MACE-MPA-0 (machine-learned potential) predicts that IrNiSi4 in R-3m has a Voigt–Reuss–Hill shear modulus of 35.46 GPa, an aggregate Young's modulus Y (VRH) of 99.43 GPa, an elastic stiffness constant C11 of 202.9 GPa, an elastic stiffness constant C12 of 143.2 GPa, an elastic stiffness constant C13 of 147.7 GPa and an elastic stiffness constant C33 of 252.7 GPa.

GFN1-xTB (tight binding) gives ZnIn6SiN8 in Pm a Voigt–Reuss–Hill shear modulus of 28.69 GPa, an aggregate Young's modulus Y (VRH) of 75.82 GPa, a νH of 0.322, a polycrystalline P-wave velocity of 4.391 km s⁻¹, an aggregate shear-wave velocity VS of 2.252 km s⁻¹ and a Debye temperature ΘD from the average sound velocity of 295.5 K.